First-principles data

r²SCAN gives rhombohedral Sc<sub>2</sub>Co<sub>2</sub>Ni<sub>15</sub> (R-3m, no. 166) a magnitude of e²qQ/h at the Co site of 6.38 MHz and a maximum cobalt nuclear quadrupole resonance (NQR) frequency of 1.37 MHz.

r²SCAN+rVV10 predicts that trigonal BaInPbH (P3m1, no. 156) has a magnitude of e²qQ/h at the H site of 0.022 MHz and a maximum hydrogen nuclear quadrupole resonance (NQR) frequency of 0.016 MHz.

r²SCAN gives rhombohedral Ta<sub>2</sub>V<sub>3</sub>Mo (R-3m, no. 166) a magnitude of e²qQ/h at the V site of 2.29 MHz, a maximum vanadium nuclear quadrupole resonance (NQR) frequency of 0.482 MHz, an electric field gradient V<sub>zz</sub> at Mo of 15.9 ×10²¹ V/m², a (V<sub>xx</sub> − V<sub>yy</sub>)/V<sub>zz</sub> at the Mo site of 0.00, a magnitude of e²qQ/h at the Mo site of 8.44 MHz and a maximum molybdenum nuclear quadrupole resonance (NQR) frequency of 2.53 MHz.

r²SCAN predicts that hexagonal Ti<sub>5</sub>NbGa<sub>3</sub> (P6<sub>3</sub>/mcm, no. 193) has a magnitude of e²qQ/h at the Ga site of 9.24 MHz and a maximum gallium nuclear quadrupole resonance (NQR) frequency of 4.67 MHz.

r²SCAN gives tetragonal Pt<sub>9</sub>Cu<sub>2</sub>In (P4/mmm, no. 123) a magnitude of e²qQ/h at the In site of 10.8 MHz and a maximum indium nuclear quadrupole resonance (NQR) frequency of 1.81 MHz.

r²SCAN predicts that tetragonal Ta<sub>4</sub>NiP (I422, no. 97) has a magnitude of e²qQ/h at the Ni site of 20.1 MHz, a maximum nickel nuclear quadrupole resonance (NQR) frequency of 10.1 MHz, an electric field gradient V<sub>zz</sub> at P of 2.86 ×10²¹ V/m² and a (V<sub>xx</sub> − V<sub>yy</sub>)/V<sub>zz</sub> at the P site of 0.00.

r²SCAN predicts that rhombohedral CaHfO<sub>3</sub> (R-3, no. 148) has a magnitude of e²qQ/h at the Hf site of 802 MHz, a maximum hafnium nuclear quadrupole resonance (NQR) frequency of 172 MHz, an electric field gradient V<sub>zz</sub> at O of -0.67 ×10²¹ V/m², a (V<sub>xx</sub> − V<sub>yy</sub>)/V<sub>zz</sub> at the O site of 0.43, a magnitude of e²qQ/h at the O site of 0.413 MHz and a maximum oxygen nuclear quadrupole resonance (NQR) frequency of 0.120 MHz.

r²SCAN+rVV10 gives TiCuBi (Pmma) a magnitude of e²qQ/h at the Cu site of 25.7 MHz, a maximum copper nuclear quadrupole resonance (NQR) frequency of 14.5 MHz, an electric field gradient V<sub>zz</sub> at Bi of 44.7 ×10²¹ V/m², a (V<sub>xx</sub> − V<sub>yy</sub>)/V<sub>zz</sub> at the Bi site of 0.30, a magnitude of e²qQ/h at the Bi site of 456 MHz and a maximum bismuth nuclear quadrupole resonance (NQR) frequency of 75.5 MHz.

r²SCAN predicts that tetragonal BaPdO<sub>2</sub> (P4/mmm, no. 123) has a magnitude of e²qQ/h at the O site of 10.2 MHz and a maximum oxygen nuclear quadrupole resonance (NQR) frequency of 3.05 MHz.

r²SCAN+U predicts that orthorhombic Mg<sub>14</sub>ZnCoO<sub>16</sub> (Pmmm, no. 47) has a magnitude of e²qQ/h at the Co site of 109 MHz and a maximum cobalt nuclear quadrupole resonance (NQR) frequency of 23.3 MHz.

r²SCAN+rVV10 predicts that orthorhombic Cs<sub>2</sub>BeGeSe<sub>4</sub> (Fddd, no. 70) has a magnitude of e²qQ/h at the Be site of 0.029 MHz, a maximum beryllium nuclear quadrupole resonance (NQR) frequency of 0.015 MHz, an electric field gradient V<sub>zz</sub> at Ge of 0.46 ×10²¹ V/m², a (V<sub>xx</sub> − V<sub>yy</sub>)/V<sub>zz</sub> at the Ge site of 0.27, a magnitude of e²qQ/h at the Ge site of 2.18 MHz and a maximum germanium nuclear quadrupole resonance (NQR) frequency of 0.362 MHz.

r²SCAN predicts that trigonal NiAuSb<sub>2</sub> (P-3m1, no. 164) has a magnitude of e²qQ/h at the Sb site of 52.9 MHz and a maximum antimony nuclear quadrupole resonance (NQR) frequency of 15.9 MHz.

r²SCAN+rVV10 gives triclinic C<sub>4</sub>H<sub>16</sub>B<sub>2</sub>N<sub>2</sub> (P-1, no. 2) a magnitude of e²qQ/h at the N site of 2.97 MHz and a maximum nitrogen nuclear quadrupole resonance (NQR) frequency of 2.69 MHz.

r²SCAN gives triclinic Ba<sub>2</sub>Co<sub>2</sub>Ge<sub>2</sub>C (P-1, no. 2) a magnitude of e²qQ/h at the Co site of 50.2 MHz, a maximum cobalt nuclear quadrupole resonance (NQR) frequency of 10.6 MHz, an electric field gradient V<sub>zz</sub> at Ge of -10.0 ×10²¹ V/m², a (V<sub>xx</sub> − V<sub>yy</sub>)/V<sub>zz</sub> at the Ge site of 0.53, a magnitude of e²qQ/h at the Ge site of 47.4 MHz and a maximum germanium nuclear quadrupole resonance (NQR) frequency of 7.72 MHz.

r²SCAN+U gives triclinic Cu<sub>6</sub>MgOF<sub>11</sub> (P1, no. 1) a magnitude of e²qQ/h at the O site of 3.39 MHz and a maximum oxygen nuclear quadrupole resonance (NQR) frequency of 0.953 MHz.

r²SCAN gives orthorhombic Ta<sub>2</sub>VPt<sub>3</sub> (Pmma, no. 51) a magnitude of e²qQ/h at the V site of 2.21 MHz and a maximum vanadium nuclear quadrupole resonance (NQR) frequency of 0.432 MHz.

r²SCAN gives tetragonal MgMnPdPt (I-4m2, no. 119) a magnitude of e²qQ/h at the Mn site of 12.2 MHz, a maximum manganese nuclear quadrupole resonance (NQR) frequency of 3.67 MHz, an electric field gradient V<sub>zz</sub> at Pd of 5.48 ×10²¹ V/m², a (V<sub>xx</sub> − V<sub>yy</sub>)/V<sub>zz</sub> at the Pd site of 0.00, a magnitude of e²qQ/h at the Pd site of 87.4 MHz and a maximum palladium nuclear quadrupole resonance (NQR) frequency of 26.2 MHz.

r²SCAN+rVV10 predicts that monoclinic LiBa<sub>2</sub>GaS<sub>4</sub> (P2<sub>1</sub>/m, no. 11) has a magnitude of e²qQ/h at the Ga site of 5.21 MHz and a maximum gallium nuclear quadrupole resonance (NQR) frequency of 2.75 MHz.

r²SCAN+rVV10 predicts that KCuSnCl6 (P-31c) has a magnitude of e²qQ/h at the Cu site of 5.16 MHz, a maximum copper nuclear quadrupole resonance (NQR) frequency of 2.58 MHz, an electric field gradient V<sub>zz</sub> at Sn of 0.134 ×10²¹ V/m², a (V<sub>xx</sub> − V<sub>yy</sub>)/V<sub>zz</sub> at the Sn site of 0.00, an electric field gradient V<sub>zz</sub> at Cl of 15.8 ×10²¹ V/m² and a (V<sub>xx</sub> − V<sub>yy</sub>)/V<sub>zz</sub> at the Cl site of 0.43.

r²SCAN+rVV10 predicts that triclinic EuV<sub>2</sub>O<sub>2</sub>F<sub>8</sub> (P-1, no. 2) has a magnitude of e²qQ/h at the O site of 0.908 MHz and a maximum oxygen nuclear quadrupole resonance (NQR) frequency of 0.270 MHz.

r²SCAN+U gives trigonal InCrVF<sub>6</sub> (P312, no. 149) a magnitude of e²qQ/h at the Cr site of 2.87 MHz, a maximum chromium nuclear quadrupole resonance (NQR) frequency of 1.44 MHz, an electric field gradient V<sub>zz</sub> at V of 1.31 ×10²¹ V/m², a (V<sub>xx</sub> − V<sub>yy</sub>)/V<sub>zz</sub> at the V site of 0.00, a magnitude of e²qQ/h at the V site of 1.65 MHz and a maximum vanadium nuclear quadrupole resonance (NQR) frequency of 0.354 MHz.

r²SCAN+rVV10 predicts that tetragonal RbMg<sub>4</sub>Bi<sub>2</sub>Sb (P4/mmm, no. 123) has a magnitude of e²qQ/h at the Mg site of 7.41 MHz, a maximum magnesium nuclear quadrupole resonance (NQR) frequency of 2.18 MHz, an electric field gradient V<sub>zz</sub> at Bi of 10.4 ×10²¹ V/m², a (V<sub>xx</sub> − V<sub>yy</sub>)/V<sub>zz</sub> at the Bi site of 0.00, a magnitude of e²qQ/h at the Bi site of 106 MHz and a maximum bismuth nuclear quadrupole resonance (NQR) frequency of 17.7 MHz.

r²SCAN gives Ti4CoNiP2 (Pm) a magnitude of e²qQ/h at the Ni site of 6.41 MHz and a maximum nickel nuclear quadrupole resonance (NQR) frequency of 3.52 MHz.

r²SCAN predicts that LuHSe (P-6m2) has a magnitude of e²qQ/h at the H site of 0.036 MHz, a maximum hydrogen nuclear quadrupole resonance (NQR) frequency of 0.027 MHz, an electric field gradient V<sub>zz</sub> at Se of 5.37 ×10²¹ V/m² and a (V<sub>xx</sub> − V<sub>yy</sub>)/V<sub>zz</sub> at the Se site of 0.00.